Simulation summary

compound & symmetry & case & theory & phonon-limited TCR at 300 K [% per K] \\
\hline
Ni3Pa & P6_3/mmc & - & Ziman's formula (on r2SCAN's electron-phonon coupling, with PBEsol's spin-orbit correction) & 0.355 \\
Zr5Pb3 & P63/mcm & - & Ziman's formula (on r2SCAN's electron-phonon coupling, with PBEsol's spin-orbit correction) & 0.349 \\
HfNTa & P3m1 & - & Ziman's formula (on r2SCAN's electron-phonon coupling, with PBEsol's spin-orbit correction) & 0.415 \\
Hf2SbZr & P4_2/mmc & spin-orbit: if heavy & Ziman's formula (on r2SCAN's electron-phonon coupling, with PBEsol's spin-orbit correction) & 0.345 \\
TaRhGa & P63/mmc & spin-orbit: if heavy & Ziman's formula (on r2SCAN's electron-phonon coupling, with PBEsol's spin-orbit correction) & 0.354 \\
Cu3IrMg2 & R-3m & - & Ziman's formula (on r2SCAN's electron-phonon coupling, with PBEsol's spin-orbit correction) & 0.360 \\
CTaV2 & Cmcm & - & Ziman's formula (on r2SCAN's electron-phonon coupling, with PBEsol's spin-orbit correction) & 0.428 \\
La2Te & I4/mmm & - & Ziman's formula (on r2SCAN's electron-phonon coupling, with PBEsol's spin-orbit correction) & 0.342 \\